Computed values

| compound | symmetry | system | theory | remark | result |
|---|---|---|---|---|---|
| ZrCu2Ga | Fm-3m | Al substituting for Ga, 1 in 8 | LDA | doubtful: it includes the strain energy of another functional's geometry | substitution energy -0.21 eV |
| CuAl7 | P1 | neutral Al vacancy (VAl) (next to 8 Al and 4 Cu), calculated in a cell of 32 atoms | LDA | - | electronic density of states near the Fermi level (within about 0.4 eV) 0.353 states/eV per atom |
| La2Cu2O5 | P42/m | La-site Hf (HfLa), 1/8 substitution | r2SCAN | - | lattice parameter c 5.557 Å; relative change in mean atomic volume -1.903 % |
| (1 0 0)-oriented Cd4FeOSe4 surface | I-4 | slab thickness = 4.5 Å | HSE06 | - | E_vac − E_VBM 5.36 eV |
| MoRhPt | I4mm | - | r²SCAN+SOC | - | E_f -0.26 eV/atom |
| La3PdAl3Si2 | P31m | Si-site Sn (SnSi), 1/12 substitution | HSE06 | - | electronic density of states near the Fermi level (within about 0.4 eV) 0.383 states/eV per atom |
| (0 1 0)-oriented YIrGe surface | Pnma | slab thickness = 6.4 Å | r2SCAN | - | E_vac − EF 3.87 eV |
| dimagnesium silicide (Mg2Si) | Pnma | (0 1 0) slab, slab thickness = 10.4 Å | LDA | - | electronic density of states near the Fermi level (within about 0.2 eV) 0.244 states/eV per atom |
| FeOCl-type zirconium chloronitride | - | 2D slab, number of layers: 1 | rVV10 | - | directionally averaged hole effective mass (harmonic mean) 0.487 m_e |
| (0 1 0)-oriented MgZnS2 surface | Pnma | slab thickness = 7.3 Å | r²SCAN+D3(BJ)-ATM | doubtful: the cells may differ in a second way, such as a distortion that only some of them made, so their differences needn't come from the stated change | E_vac − E_VBM 6.45 eV |
| YGeBi | Cmcm | (001) surface, 6.2 Å film | HISS | - | computed VBM–CBM gap 0.00 eV |
| LaScPd2 | P4/mmm | - | MACE-MPA-0 (machine-learned potential) | without LO-TO splitting | highest optical phonon frequency at Γ 166 1/cm |